DFT results

A Si atom (bonded to 2 O at 1.64 to 1.67 Å and 2 Si at 2.33 to 2.38 Å; 2.4 Å from the defect's centre; 0.8 Å into the Si from the interface) at a Si vacancy (charge -1; spin moment 1 μB; 1.0 Å into the Si from the interface) in a stack of SiO$_{2}$ film on the Si(110) substrate was studied in r²SCAN ΔSCF on HSE06 geometries (remark: atoms' shifts narrowly missed their lab check; one small model of the interface; the mean of any spin-split line; the frozen core made Si's shifts 12% too large in test molecules), where its Si 2p XPS chemical shift from the mean binding energy inside the defect-free silicon equals 1.39 eV.